Calculated properties

1. fluorinated monoclinic HfO2(001), with 7.6 bridging F per nm², surface Hf atom (bonded to 4 O and 2 F, and to O of the adsorbate; 1.0 Å below the adsorbate-free surface's top heavy atom) beside intact adsorbed MeOH, coverage 0.95 per nm²: HSE06 ΔSCF on r²SCAN+rVV10 geometries (remark: its lab check passed, but had no case like this; one of several forms of this termination; the surface is metastable, as it has a lower form; its calibration, in a metal, may not carry over; less sure for a transition metal in a compound) Hf 4f7/2 XPS binding energy referred to the vacuum level of the surface before adsorption and calibrated to a single measured peak 22.75 eV